Calculated properties

Nb11W (space group Immm), at 10 GPa by DFT-HSE06 -> density of states within about 0.4 eV of the Fermi level 1.041 states/eV per atom
Rb5AgAs2 (space group R-3m) by DFT-PBEsol -> elastic constant C13 5.21 GPa, elastic constant C33 41.05 GPa, elastic constant C44 3.52 GPa, Poisson's ratio (Hill average) 0.324, longitudinal speed of sound in a polycrystal 2.539 km/s, transverse speed of sound in a polycrystal 1.295 km/s
CuCd2GaS4 (space group I-42m), uniaxially strained by -1.5% along [001] by MACE-MPA-0 (machine-learned potential) -> volume 23 Å³/atom
Sc4PdPt3 (space group R-3m) by MACE-MPA-0 (machine-learned potential) -> elastic constant C44 34.14 GPa, Poisson's ratio (Hill average) 0.358, longitudinal speed of sound in a polycrystal 4.202 km/s, transverse speed of sound in a polycrystal 1.976 km/s, elastic Debye temperature 252.9 K